r²SCAN-D4//ωB97X-D3(BJ) predicts that the oxidative addition reaction Ir(acac)(CO)2 + SiH4 → IrH(SiH3)(acac)(CO)2 in the gas phase (acac: acetylacetonate) (remark: the same calculation in ωB97M-V missed its lab check on transition metals' reaction enthalpies) has a reaction enthalpy at 298 K of -29.3 kJ/mol.
ωB97M-V//PBE0-D3(BJ) gives the gas-phase reaction SeH(iBu) → Se + isobutane (remark: not checked against measurements) a reaction enthalpy at 298 K of 147.2 kJ/mol, a Gibbs energy of reaction at 298 K and 1 bar of 115 kJ/mol, a Gibbs energy of reaction at 500 K and 1 bar of 93 kJ/mol and a Gibbs energy of reaction at 700 K and 1 bar of 71 kJ/mol.
PW6B95-D3(BJ)//ωB97X-D3(BJ) gives the gas-phase silylation TaBr5 + Si2H6 → Ta(SiH3)Br4 + SiH3Br (remark: not checked against measurements) a reaction enthalpy at 298 K of 29.8 kJ/mol.
ωB97M(2)//PBE0-D3(BJ) gives the gas-phase reaction Nb(OtBu)5 + H2O → Nb(OH)(OtBu)4 + tBuOH (remark: not checked against measurements) a reaction enthalpy at 298 K of 2.7 kJ/mol.